DFT (r2SCAN) predicts that a tellurium vacancy in cubic ZnTe (net spin 1 μB at charge +1 and 0 μB at charge 0) (remark: one charge is never the lowest (negative U); this method missed its lab check) has a (+/0) charge transition level above the VBM of 0.29 eV and a (+/0) charge transition level below the CBM of 1.51 eV. DFT (r2SCAN) predicts that interstitial Mn in rhombohedral LaAlO3 (R-3c) (in the lowest form on its migration path) (remark: rough, as the host's stress is far from linear; a rival form or path lies close; the supercell may bias an open shell's anisotropy; not checked against measurements) has a lowest principal value of the force dipole tensor at defect charge q = +2, Fermi level at the top of the valence band (positive when it dilates the crystal) of 15.5 eV, a middle of the three eigenvalues of the elastic dipole P, charge state q = +2, Fermi level pinned at the VBM, P > 0 for expansion of 17.6 eV and an elastic dipole tensor, max. principal value (q = +2, EF at VBM, > 0 for expansion) of 35.5 eV. r2SCAN ΔSCF predicts that the nearest metal to an H on metal at an O vacancy holding one H (charge -1; with two electrons trapped on metals) in non-crystalline InGaZnO4 (remark: not checked against measurements; a learned potential made the glass; most sites may ionize in a larger cell; some sites include a lasting rearrangement of the glass; most sites are probably less stable than at charge +1) has an In 3d XPS BE shift variability between sites where the probed atom is In (1 SD, n = 16) of 0.27 eV. ωB97M-V/C-PCM//B3LYP-D4 predicts that scission of the Sn-O linkage in Sn(CH3)2(OH)-OSn(OH)2CH3, a cluster model for a tin-oxo photoresist, by the OH⁻ anion in water (3 further explicit waters, etchant at 1 mol/L, hydrolysis) (remark: this method missed its lab check; rough, as its top isn't a saddle; the metal has fewer neighbors than in many solids, so may react far more easily than its film; the metal may hold too few waters; ωB97M-V's barriers on metals are below measured ones; forms with a further bridge, which can be much lower, were left out) has an activation free energy at 25 °C (largest rise from the reactants or any earlier minimum) of 18.6 kJ/mol and a log10 of the per-bond transition state theory rate in s⁻¹ at 25 °C in 1 M etchant of 9.5. HISS predicts that nitrogen substituting for oxygen in HfZrO4 (Pc) (on the O site with 1 Hf + 2 Zr neighbours at a mean 2.11 Å, net spin 0 μB at charge +3 and 1 μB at charge +2, in a metastable form at charge +2) (remark: it has rearranged away from the named sites; a lower electronic state was found; the carrier changes its orbital on the way; one vibration describes it poorly; from an extrapolated curve; such barriers missed their lab check, and real ones can be far lower) has a height of the crossing point above the initial-state minimum in the configuration coordinate diagram, electron capture at q = +3 of 0.01 eV. DFT (r2SCAN) gives the vacancy-barium pair (V_O–Ba_Hf) in monoclinic HfO2 (P21/c) (on the O site with 3 Hf neighbours at a mean 2.08 Å, net spin 0 μB at charge -2 and 1 μB at charge -3) (remark: a lower electronic state was found; one charge would lose its carrier to a band; from an extrapolated curve; such barriers missed their lab check, and real ones can be far lower) a Marcus activation energy for electron capture by the defect in charge state -2 of 0.27 eV. r2SCAN on HSE06 geometries predicts that the nitrogen-iron pair (N_i–Fe_Ga) in wurtzite GaN (charge 0, spin 2, about Cs symmetry, nucleus: Ga with 4 N at 1.94 to 1.96 Å, 3.18 Å from the atom with the most spin) has a ⁶⁹Ga nuclear quadrupole coupling eQV_zz/h of -6.54 MHz and a site spin magnetisation (Voronoi-cell integration) of 0.002 electrons. HSE06 ΔSCF on r2SCAN+rVV10 geometries predicts that a Ti atom (in C11H19O2Ti; bonded to 2 O and 5 C, and to O of the surface) of the adsorbed product of the step O-Ti(C5Me5)(OMe)2* + H2O → O-Ti(C5Me5)(OH)(OMe)* + MeOH (earlier: Ti(C5Me5)(OMe)3 binds at O-H and loses OMe as MeOH) on hydroxylated anatase TiO2(001), with 4.7 terminal OH per nm² (coverage 0.78 per nm²) (remark: not checked against measurements; the real surface's full reconstruction is left out; the product may have lower forms; less sure for a transition metal in a compound) has a core-level Ti 2p3/2 binding-energy shift (relative to Ti bonded to 3 O and 5 C in gaseous Ti(C5Me5)(OMe)3) of 0.99 eV. harmonic transition-state theory on rev-vdW-DF2 predicts that N2H4* → 2 NH2* on (CH3)3CN-precovered Mo(321) (3.0 (CH3)3CN/nm²) (1.67 nm² cell) (remark: this method missed its lab check on clean surfaces' barriers; the layer has a lower arrangement that the search missed; the layer rearranges into a higher form than its reference, and a lower one may exist; the search may have missed a lower arrangement of the layer) has a base-10 logarithm of the forward reaction rate constant in s⁻¹ at 200 °C of 11.7, a base-10 logarithm of the forward reaction rate constant in s⁻¹ at 300 °C of 12.0, a base-10 logarithm of the forward reaction rate constant in s⁻¹ at 400 °C of 12.2 and a 300 °C reverse rate constant per site at unit coverages, log10(k/s⁻¹) of -18.1. BEEF-vdW on rev-vdW-DF2 geometries gives an ordered monolayer of the phosphonic acid C7H9O3P (R-PO(OH)2 → RPO3H* + ½ H2, R = benzyl) on bare Ni(111) surface (remark: this kind of calculation missed its lab check) an energetically most favorable coverage on a per-molecule basis (out of 3.21, 3.85 and 4.81) of 3.21 molecules/nm². r2SCAN+rVV10 gives the band of the antisymmetric Mo-Cl stretch of Cl bonded to Mo (one mode per cell) at the reacting site before the step O-MoCl4* + H2S → O-MoCl3(SH)* + HCl (earlier: MoCl5 binds at O-H and loses Cl as HCl) on hydroxylated (101) face of α-cristobalite SiO2 with 4.9 OH nm⁻² present as single silanols (1.6 nm² cell) (remark: such values missed their lab check in r2SCAN+rVV10) a harmonic vibrational wavenumber ν̃ of 429 cm-1 and a harmonic band position after H → D exchange of 435 cm-1. r2SCAN+rVV10 on rescaled rev-vdW-DF2 geometries predicts that Co/Si-terminated CoSi(100) with one Co atom 0.9 Å below the surface replaced by Ir (remark: the same calculation in rev-vdW-DF2 missed its lab check on pure metals; the slab may have a lower magnetic state) has a segregation energy relative to the equivalent site 4.3 Å below the surface (negative if this site is favored) of -0.60 eV. RPBE on r2SCAN geometries gives Sc on Ru's site in RuTi (Pm-3m) (remark: not checked against measurements; may not be converged with the cell's size) a heat of solution of scandium (references: bulk Sc and bulk Ru) of 2.54 eV. RPBE//rev-vdW-DF2 predicts that the reaction Rh(CH2CHCHCH2)(Cp)* + O* → Rh(Cp)* + CH2CHCHCH2O* on Rh(211) precovered with 7.9 O per nm² (1.78 nm² cell) (remark: the layer rearranges into a higher form than its reference, and a lower one may exist; the clean surface's value is doubtful; the clean surface's cell may differ in width) has a TS energy shift, covered minus clean surface, gas-referenced of 3.38 eV. hybrid DFT (HSE06) gives platinum substituting for indium in zinc-blende InP (charge +1, spin 1, about Cs symmetry, nucleus: In with 4 P at 2.55 to 2.61 Å, 4.17 Å from the atom with the most spin) (remark: the ground state is unsure; the isotropic part lacks core polarization) a Fermi contact hyperfine parameter a of ¹¹⁵In of 51.0 MHz and an axial hyperfine parameter b for indium-115 (with A∥ = a + 2b) of 6.71 MHz. binary-encounter-Bethe (BEB) theory on Hartree-Fock orbitals with an ωB97M-V threshold gives gaseous MoO2Cl2(thf) (name: dichlorodioxo(tetrahydrofuran)molybdenum) (remark: not checked against measurements) a maximum total ionisation cross section by electron impact of 22.3 Å² and an electron impact energy at maximum σ_ion of 84 eV.